Simulation summary

When vanadium pentoxide (P41, tetragonal) is calculated with r2SCAN+U, the elastic shear modulus is 17 GPa and the Young's modulus E is 41 GPa. When GaAsSe (P3m1, trigonal) is calculated with r2SCAN meta-GGA, the elastic shear modulus is 14 GPa and the Young's modulus E is 34 GPa. We ran r2SCAN+rVV10 on the (001) surface of SnLa3KTe3 (P21/m, monoclinic) and found that its surface energy per unit area is 0.47 J m⁻². We ran r2SCAN+U on Ta4Cu2O11 (C2/c, monoclinic) and found that its elastic shear modulus is 49 GPa and its Young's modulus E is 135 GPa. We ran r2SCAN+rVV10 on NaHg2InS4 (I-4) and found that its mean atomic volume is 25.9 Å³ per atom. When BaGa2Te4 (I422) is calculated with a search for surface states (r2SCAN), the calculated Eg(surface, semilocal) is 0.89 eV. We ran r2SCAN+U on Mg3Ge3V2O12 (C2/m, monoclinic) and found that its mean atomic volume is 10.4 Å³ per atom. We ran GGA-PBEsol on BeV2O6 (I41/acd) and found that its surface energy weighted by Wulff facet area fractions is 0.39 J m⁻², its fraction of the Wulff shape covered by the predominant {hkl} family is 69 %, its Wulff shape flatness is 1, its elongation ratio of the Wulff shape is 1.11, its Wulff crystal sphericity is 0.80 and its energy of formation for a particle 5 nanometres in size is -2.377 eV per atom. We ran r2SCAN meta-GGA on Ga4PtIr2K (P4/mmm, tetragonal) and found that its elastic shear modulus is 33 GPa and its Young's modulus E is 91 GPa. When the (001) surface of tungsten digermanide (I4/mmm, tetragonal) is calculated with RPBE (remark: on (001), C next to Ge and W, O to Ge), the RPBE activation energy for CO dissociation from the gas phase is 0.86 eV, the ΔE‡(CO* dissociation, RPBE) is 1.36 eV, the transition-state energy ETS for dissociative adsorption of CO with the RPBE functional is 0.86 eV and the E_ads(dissociated CO, adjacent fragments, RPBE) is 0.28 eV. We ran r2SCAN meta-GGA on TcRe3C2 (Pmc21, orthorhombic) and found that its crystal density is 16.44 g/cm³, its formation energy ΔEcp relative to the most competing phases is -4 meV atom⁻¹, its cohesive energy of the solid is 7.44 eV per atom and its N(EF) is 0.25 per eV per atom. When Rh3CaSi2 (Imma, orthorhombic) is calculated with r2SCAN meta-GGA, the enthalpy of formation is -0.99 eV per atom. When tungsten triboride (P-3m1, trigonal) is calculated with r2SCAN meta-GGA, the bulk modulus B0 is 312 GPa. We ran r2SCAN meta-GGA on the (2-1-16) surface of RhY9Te8 (R-3, rhombohedral) (remark: on (2−1−16), with the saddle 0.08 eV below the gas) and found that its energy barrier for dissociating gaseous H2 on the surface (r²SCAN) is 0 eV. When the (100) surface of ZrSc2S4 (I4/mmm, tetragonal) is calculated with RPBE, the DFT-RPBE adsorption energy Ead of molecularly adsorbed CO2 is -0.17 eV. We ran DFT-LDA on Ca7Pt3 (P63mc) and found that its mean atomic volume is 26.2 Å³ per atom. We ran r2SCAN meta-GGA on the (20-1) surface of CeTi2O6 (C2/m) (on: anion) and found that its H adsorption energy at an anion site is -0.99 eV. We ran r2SCAN+U on Cu3Y2O6 (C2/m, monoclinic) and found that its mean atomic volume is 11.8 Å³ per atom. We ran r2SCAN meta-GGA on the (102) surface of Mo4TaTi (P4/mmm, tetragonal) and found that its work function φ is 4.26 eV. When thallium(I) telluride (P-3m1, trigonal) is calculated with HSE06 hybrid DFT, the calculated band-gap energy is 0.32 eV. We ran r2SCAN meta-GGA on Al2BeCo3 (P-3m1, trigonal) and found that its current spin polarisation (positive for majority spin) is 0.00 %, its minimum plasma frequency over all directions is 4.94 eV, its free-carrier plasma frequency along the direction where it is highest is 5.10 eV, its ρλ product is 12.3 10⁻¹⁶ Ω m², its (ρλ)_min (best transport axis) is 12.2 10⁻¹⁶ Ω m² and its resistivity scaling figure of merit ρ0 × λ (worst axis) is 12.5 10⁻¹⁶ Ω m². When the (010) surface of gadolinium orthogallate (Pnma, orthorhombic) (against: GaN) is calculated with band alignment (HSE06, as a correction to r2SCAN) (remark: about 0.6 eV less on a face of like energy), the HSE06 limiting barrier height from GaN at the most stable surface is 1.21 eV. We ran r2SCAN+U on orthorhombic cesium molybdate and found that its crystal density is 4.34 g/cm³ and its formation energy ΔEcp relative to the most competing phases is -161 meV atom⁻¹. Measurements on it find a density of 4.36 g/cm³ (orthorhombic, ceramic, 298 K, theoretical density from X-ray lattice parameters, powder XRD). When the (10-11) surface of Al4Ga3SbAs6 (R3, rhombohedral) is calculated with r2SCAN meta-GGA, the surface energy per unit area is 0.83 J m⁻². We ran r2SCANh on Zn8MgCa7O16 (P1, triclinic) and found that its mean atomic volume is 11.6 Å³ per atom. When substitutional Tl on the Pb site (TlPb) in lead sulfide (Cmcm, orthorhombic) is calculated with r2SCAN+rVV10, against HSE06's band edges, the distance of the deepest charge transition level from the closer band edge is 0.34 eV, the EC − ED is 1.27 eV and the dopant acceptor ionisation energy from the valence-band edge is 0.34 eV. We ran HSE06, as a correction to r2SCAN+rVV10 on the (101) surface of TaCs4AsS3 (P-1, triclinic) (remark: a learned potential puts a cut that couldn't be used 0.07 J/m² lower) and found that its E_vac − E_VBM (HSE06) is 3.27 eV and its depth of the HSE06 conduction band edge below the vacuum level at the most stable surface is 0.58 eV. We ran r2SCAN meta-GGA on PbAlNb6 (Pmma, orthorhombic) and found that its enthalpy of formation is 0.02 eV per atom. We ran r2SCAN+rVV10 on InCdF3 (P4/nmm, tetragonal) and found that its bulk modulus B0 is 54 GPa. When Hf5As4 (P-3m1, trigonal) is calculated with r2SCAN meta-GGA, the elastic shear modulus is 71 GPa and the Young's modulus E is 179 GPa. We ran HSE06 hybrid DFT on SnTlF3 (R3c, rhombohedral) and found that its calculated smallest direct gap is 4.17 eV. When Hf3SnO8 (P2/c) is calculated with HSE06 hybrid DFT, the calculated smallest direct gap is 5.86 eV and the calculated fundamental gap including spin–orbit effects is 5.83 eV.